Simulation summary

With r2SCAN, we obtain for TiIrCoGe [I-4m2] (-1% uniaxial strain along [001]) a lattice parameter along the a axis of 3.886 Å, a c-axis length of 7.018 Å, a D_calc of 11.65 g/cm³, a mean nearest-neighbour (NN) spacing of 2.618 Å, a distance from titanium to the closest atom in its first coordination shell of 2.618 Å and a distance from Ti to its farthest first-shell neighbor of 2.748 Å.
With r2SCAN+D3(BJ)-ATM, we obtain for AlNaP2SeS5 [P1, no. 1] (remark: doubtful) a hole conductivity effective mass (directional harmonic mean) of 1.423 m₀.
With HISS, we obtain for Co4Ni3Ge2 [P-3m1, no. 164] a total magnetic moment per atom of 1.09 Bohr magnetons per atom.
Calculations on Ca2Pd4SiGeAs2 [Amm2] with r2SCAN yield a D(E) averaged from about 0.2 eV below to about 0.2 eV above EF of 0.417 states/eV per atom.
Calculations on Zn3GeAl [P63mc, no. 186] with HSE06 (remark: doubtful: it includes the strain energy of another functional's geometry) yield an E_form of 0.14 eV atom⁻¹.
Calculations on indium orthoarsenate (InAsO4) [Cmcm, no. 63] with PBEsol yield a calculated bandgap energy of 1.45 eV.
With HSE06+D3(BJ), we obtain for GaIn2TeSe2 [P3m1, no. 156] (uniaxial strain ∥ [11-20]: -1.6%) a calculated bandgap energy of 0.75 eV.
With MACE-MPA-0 (machine-learned potential), we obtain for digallium pentatelluride (Ga2Te5) [I4/m, no. 87] (uniaxial strain ∥ [100]: +0.75%) (remark: without LO-TO splitting) an ω_max(Γ) of 205 cm-1.
With r2SCAN+rVV10, we obtain for Cs2NiF5 [P4/mmm] (-3.6% uniaxial strain along [001]) an atomic volume of 20.1 Å3/atom.
With vdW-DF, we obtain for Mg3RhAg2 [P4/mmm] an E_form of -0.38 eV atom⁻¹.
Calculations on In2AlGaP3As [Cm] with HSE06 yield an avg. distance from Ga to its 4 NNs of 2.418 Å and an avg. distance from Al to its 4 NNs of 2.412 Å.
Calculations on AlZn2Y [Amm2, no. 38] with PET-OMat-S (machine-learned potential) yield a softest optical mode frequency at q = 0 (negative if unstable) of 74.61 cm-1.
With AM05, we obtain for TlLiRbSb [R3m, no. 160] a calculated minimum direct energy gap of 1.026 eV.
With HSE06, we obtain for Zn2AgNi2Ca [P-3m1, no. 164] a bulk elastic modulus of 68 GPa.
Calculations on ZrHf2S2Se4 [P3m1] with r2SCAN+D3(BJ) yield a calculated minimum direct energy gap of 1.254 eV.
Calculations on WPdPt [Cmcm] (+3.6% biaxial strain in the (100) plane) with HSE06 yield a D(E) averaged from about 0.2 eV below to about 0.2 eV above EF of 0.515 states/eV per atom, an E_strained − E_unstrained of 66.84 meV atom⁻¹ and a mean in-plane stress σ∥ (positive = tensile) of 18.84 GPa.
With PBEsol, we obtain for Ga6RhSr [P4/mmm, no. 123] an intrinsic resistivity at 300 K of 20.2 micro-ohm cm.
With OFR2, we obtain for ZnAuAgSiTe4 [I-4, no. 82] an atomic volume of 29.0 Å3/atom.
Calculations on TlNa2Cl3 [Immm, no. 71] with r2SCAN yield a hole conductivity effective mass (directional harmonic mean) of 0.801 m₀.
With HSE06+D3, we obtain for tetrachloroplumbane (PbCl4) [I-42m, no. 121] (external pressure of 4.5 GPa) a softest optical mode frequency at q = 0 (negative if unstable) of 72.74 cm-1.
With HISS, we obtain for ScTlF6 [R-3, no. 148] (external pressure of 15 GPa) (remark: without LO-TO splitting) an ω_max(Γ) of 640 cm-1.
With HSE06, we obtain for Sr2ZnPAs [Cmc21] a calculated minimum direct energy gap of 1.232 eV.
With r2SCAN, we obtain for Mo2WTaP4 [Amm2, no. 38] an atomic volume of 14.8 Å3/atom.
With HSE06, we obtain for Ta2SrBa3O9 [P-3m1, no. 164] a calculated minimum direct energy gap of 5.124 eV.
Calculations on Zn6CdSnSe8 [P-42m, no. 111] with PBEsol (remark: doubtful: the cell is unstable against strain in DFT) yield a stiffness matrix element C11 of 72.17 GPa, a stiffness matrix element C12 of 49.09 GPa, a stiffness matrix element C13 of 49.10 GPa, a stiffness matrix element C33 of 73.45 GPa and a stiffness matrix element C44 of -136.8 GPa.
Calculations on AlCo2Si [Fm-3m, no. 225] (biaxially strained by +1.6% in the (110) plane, cell otherwise fixed) with HISS yield a D(E) averaged from about 0.2 eV below to about 0.2 eV above EF of 0.193 states/eV per atom, a spin polarisation in the vicinity of the Fermi level of 13.51 %, a maximum site-projected spin moment of 1.003 μ_B, an E_strained − E_unstrained of 8.448 meV atom⁻¹ and a mean in-plane stress σ∥ (positive = tensile) of 7.671 GPa.
With r2SCAN, we obtain for Pt2CoFe3 [P4/mmm, no. 123] an E_form of -0.27 eV atom⁻¹.
Calculations on TiSn3S7Te [P3m1, no. 156] with r2SCAN+D3(BJ) yield a stiffness matrix element C33 of 30.53 GPa, a stiffness matrix element C44 of 9.27 GPa and an isotropic Poisson ratio (VRH) of 0.241.
With BLYP, we obtain for Ca5TeSe4 [Immm, no. 71] (external pressure of 1.5 GPa) a calculated minimum direct energy gap of 2.236 eV.
With LDA, we obtain for Hg2Mg2Ca [I4/mmm, no. 139] (at the lattice parameters of CaMg2Au2) a D(E) averaged from about 0.2 eV below to about 0.2 eV above EF of 0.494 states/eV per atom.
Calculations on Al4InP3As2 [Imm2, no. 44] ((001) biaxial strain, ε = -2.4%) with r2SCAN yield an E_strained − E_unstrained of 10.28 meV atom⁻¹ and a mean in-plane stress σ∥ (positive = tensile) of -3.143 GPa.
Calculations on CTe [P213, no. 198] with rev-vdW-DF2 yield an atomic volume of 19.4 Å3/atom.